GaSb (F-43m), interstitial hydrogen at the 90° Shockley partial with an antimony core, Burgers vector 1/6⟨112⟩, line along ⟨110⟩, glide plane (111), core structure: glide set, with the double-period reconstruction, one defect per 17.3 Å of line / r2SCAN / distance from H to its nearest atom (in the bulk, charge +1): 1.77 Å / Löwdin charge of H (in the bulk, charge +1): -0.09 e
ZnTe (F-43m), interstitial hydrogen at the 30° Shockley partial with an zinc core, Burgers vector 1/6⟨112⟩, line along ⟨110⟩, glide plane (111), core structure: glide set, unreconstructed, one defect per 17.3 Å of line / r2SCAN / distance from H to its nearest atom (at the core, charge -1): 1.64 Å / Löwdin charge of H (at the core, charge -1): -0.63 e / distance of its best site from the core's centre (charge -1): 0.2 Å / excess Voronoi volume of its best site in the clean core (charge -1): 5.3 %